amorphous InGaZnO4 cooled from the melt at 3 K/ps, O atom (bonded to 1 In and 3 Zn; 3.03 Å from the defect) at an O vacancy holding one H (charge -1; as H on metal; the missing O was bonded to 2 In and 1 Zn; nearest metals Zn at 1.4 Å, Ga at 1.5 Å, In at 2.4 Å, Zn at 2.9 Å and Zn at 3.5 Å) / r²SCAN (remark: such values missed their lab check; a learned potential made the glass; metals trap two of the electrons, and in HSE06 such forms are almost never as stable as charge +1) / quadrupole coupling C_Q of ¹⁷O: -2.49 MHz / field-gradient asymmetry η: 0.42